| Crystal | Space group | Method | Fermi-level limit for hole doping, measured upward from the top of the valence band [eV] | n-type Fermi-level pinning position below the conduction band edge [eV] | Higher of the two doping limits, each measured into the gap from its band edge [eV] |
|---|---|---|---|---|---|
| Cu2GeSeS2 | Cc | the study of doping limits (r2SCAN+rVV10, against HSE06's band edges) | -0.48 | 0.22 | 0.22 |